{"compound": "CuZnAlSe3", "space_group": "Cm", "method": "SG4", "V/N [A^3/atom]": 21.7}
{"compound": "Hg3Zn5S6Te2", "space_group": "P3m1", "system": "+0.5% uniaxial strain along [0001]", "method": "revPBE0", "V/N [A^3/atom]": 24.8}
{"compound": "trifluorophosphine", "space_group": "Ama2", "system": "at 2 GPa", "method": "HSE06+D3", "V/N [A^3/atom]": 15.2}
{"compound": "BaPbSc4O8", "space_group": "Pm", "method": "DFT-r2SCAN", "V/N [A^3/atom]": 18.3}
{"compound": "In2Ga2PSb3", "space_group": "P3m1", "system": "-1.6% biaxial strain in the (0001) plane", "method": "optPBE-vdW", "V/N [A^3/atom]": 30.5}
{"compound": "plutonium diselenide", "space_group": "P4/nmm", "method": "DFT-PBEsol", "V/N [A^3/atom]": 21.9}
{"compound": "RhCo3Ni2Ga6", "space_group": "I4/mmm", "system": "-1.5% biaxial strain in the (110) plane", "method": "DFT-PBEsol", "V/N [A^3/atom]": 12.0}
{"compound": "W3MoO12", "space_group": "Pmm2", "system": "at 12 GPa", "method": "DFT-r2SCAN", "V/N [A^3/atom]": 13.2}